DFT results

[HSE06 ΔSCF on r²SCAN+rVV10 geometries] dried amorphous SiO2 surface with strained, exposed Si and a free OH density of 1.4 nm⁻², Si atom (in SiH3; bonded to 3 H, and to O of the surface) of reacted SiH4 (split into SiH3 (on O) and H (on Si)), surface concentration Γ = 0.69 nm⁻² (remark: its lab check passed, but had no case like this; one small patch, and a learned potential made the glass; the surface is metastable, as it has a lower form; other products may be lower): Si 2p3/2 BE (vs. E_vac of the adsorbate-free surface, one-point calibration to experiment) = 107.75 eV, Si 2p3/2 chemical shift referenced to the substrate's own Si 2p3/2 line = -1.10 eV
[PBEsol ΔSCF on r²SCAN+rVV10 geometries] bare, unpassivated amorphous InGaZnO4, Si atom (in SiH3; bonded to 3 H, and to O of the surface) of reacted SiH4 (split into SiH3 (on O) and H (on Ga)), surface concentration Γ = 0.86 nm⁻² (remark: its lab check passed, but had no case like this; one small patch, and a learned potential made the glass; other products may be lower): Si 2p3/2 BE (vs. E_vac of the adsorbate-free surface, one-point calibration to experiment) = 106.20 eV
[HSE06 ΔSCF on r²SCAN+rVV10 geometries] clean Si(100)-p(2×2) surface with asymmetric dimers, surface Si atom (bonded to 3 Si, and to N of the adsorbate; 0.4 Å below the adsorbate-free surface's top heavy atom; one of 2 alike) beside intact adsorbed SiH2(NMe2)2, surface concentration Γ = 0.85 nm⁻² (remark: its lab check passed, but had no case like this; partly dissociated, with a bond stretched by over 18%): Si 2p3/2 BE (vs. E_vac of the adsorbate-free surface, one-point calibration to experiment) = 104.99 eV, Si 2p3/2 chemical shift referenced to the substrate's own Si 2p3/2 line = 0.69 eV
[PBEsol ΔSCF on r²SCAN+rVV10 geometries] β-Si3N4(0001) with 6.0 NH2 and 6.0 NH per nm², Si atom (in F2Si; bonded to 2 F, and to N and Si of the surface) of reacted SiF2 (turned into F2H2NSi (with NH2 from the slab, on Si)), coverage 0.67 per nm² (remark: its lab check passed, but had no case like this; other products may be lower): Si 2p3/2 BE (vs. E_vac of the adsorbate-free surface, one-point calibration to experiment) = 105.83 eV, Si 2p3/2 chemical shift referenced to the substrate's own Si 2p3/2 line = 1.28 eV
[r²SCAN ΔSCF on r²SCAN+rVV10 geometries] clean Si-Co-Si trilayer-terminated CoSi2(111), surface Si atom (bonded to 3 Co and 3 Si, and to Br of the adsorbate; level with the adsorbate-free surface's top heavy atom) beside reacted HBr (split into Br (on Co and Si) and H (on Co)), surface concentration Γ = 0.91 nm⁻² (remark: its lab check passed, but had no case like this; other products may be lower): Si 2p3/2 core-level binding energy (CLBE, Fermi-level reference, aligned to one measured peak) = 99.44 eV, Si 2p3/2 chemical shift referenced to the substrate's own Si 2p3/2 line = 0.05 eV, Si 2p3/2 XPS shift due to initial-state effects, measured from the substrate's own peak = 0.18 eV, final-state term of ΔE_B(Si 2p3/2) relative to the substrate peak = -0.13 eV
[RPBE ΔSCF on r²SCAN+rVV10 geometries] bare C54-phase TiSi2(001), Si atom (in Cl2HSi; bonded to H and 2 Cl, and to Si of the surface) of reacted SiHCl3 (split into Cl2HSi (on Si and Ti) and Cl (on Ti)), surface concentration Γ = 0.64 nm⁻² (remark: its lab check passed, but had no case like this; the thin slab distorts; the surface is metastable, as it has a lower form; other products may be lower): Si 2p3/2 core-level binding energy (CLBE, Fermi-level reference, aligned to one measured peak) = 101.58 eV, Si 2p3/2 chemical shift referenced to the substrate's own Si 2p3/2 line = 2.50 eV
[RPBE ΔSCF on r²SCAN+rVV10 geometries] clean NiSi(010) (Pnma setting, b the shortest axis), surface Si atom (bonded to 4 Ni and Si, and to C of the adsorbate; 0.2 Å above the adsorbate-free surface's top heavy atom) beside reacted Pt(MeCp)Me3 (split into C8H13Pt (on Si) and CH3 (on Si)), surface concentration Γ = 0.89 nm⁻² (remark: its lab check passed, but had no case like this; the thin slab distorts; the surface is metastable, as it has a lower form; other products may be lower): Si 2p3/2 core-level binding energy (CLBE, Fermi-level reference, aligned to one measured peak) = 99.34 eV, Si 2p3/2 chemical shift referenced to the substrate's own Si 2p3/2 line = -0.34 eV
[RPBE ΔSCF on r²SCAN+rVV10 geometries] Mo(110)-(2×1)-O (θ = 1/2, 3-fold hollow sites), Si atom (bonded to 3 H and N; Si-N 1.73 Å; one of 2 alike) of intact adsorbed trisilylamine, surface concentration Γ = 0.89 nm⁻² (remark: its lab check passed, but had no case like this; at best metastable, as a reacted form is lower): Si 2p3/2 core-level binding energy (CLBE, Fermi-level reference, aligned to one measured peak) = 101.03 eV
[PBEsol ΔSCF on r²SCAN+rVV10 geometries] Si0.5Ge0.5(100), with OH on each dimer's Si and H on its Ge, on alternate sides of the row, surface Si atom (bonded to O, 2 Si and Ge; 1.6 Å below the surface's top heavy atom) (remark: one random arrangement of the alloy): Si 2p3/2 BE (vs. E_vac, one-point calibration to experiment) = 104.54 eV, Si 2p3/2 chemical shift referenced to the substrate's own Si 2p3/2 line = 0.78 eV
[r²SCAN ΔSCF on r²SCAN+rVV10 geometries] hydroxylated (-111) surface of monoclinic HfO2 with 2.3 terminal and 2.3 bridging OH groups per nm², Si atom (in ClSi; bonded to Cl, and to 2 O of the surface) of reacted SiCl2 (split into ClSi (on Hf and O) and Cl (on Hf)), surface concentration Γ = 0.76 nm⁻² (remark: its lab check passed, but had no case like this; other products may be lower): Si 2p3/2 BE (vs. E_vac of the adsorbate-free surface, one-point calibration to experiment) = 106.65 eV
[r²SCAN ΔSCF on r²SCAN+rVV10 geometries] bare Co(0001), Si atom (in H4Si2; bonded to 2 H and Si, and to 3 Co of the surface; one of 2 alike) of reacted Si2H6 (split into H4Si2 (on Co) and 2 × H (on Co)), coverage 1.19 per nm² (remark: its lab check passed, but had no case like this; other products may be lower): Si 2p3/2 core-level binding energy (CLBE, Fermi-level reference, aligned to one measured peak) = 99.37 eV
[r²SCAN ΔSCF on r²SCAN+rVV10 geometries] clean RuAl(110) slab, Si atom (in C2H6FSi; bonded to F and 2 C, and to Ru of the surface) of reacted SiMe3F (split into C2H6FSi (on Ru) and CH3 (on Ru)), surface concentration Γ = 1.00 nm⁻² (remark: its lab check passed, but had no case like this; other products may be lower): Si 2p3/2 core-level binding energy (CLBE, Fermi-level reference, aligned to one measured peak) = 100.25 eV
[PBEsol ΔSCF on r²SCAN+rVV10 geometries] bare, unpassivated amorphous Al2O3, Si atom (in Cl2Si; bonded to 2 Cl, and to 2 O of the surface) of reacted SiCl4 (split into Cl2Si (on O) and 2 × Cl (on Al)), surface concentration Γ = 0.90 nm⁻² (remark: its lab check passed, but had no case like this; one small patch, and a learned potential made the glass; other products may be lower): Si 2p3/2 BE (vs. E_vac of the adsorbate-free surface, one-point calibration to experiment) = 109.46 eV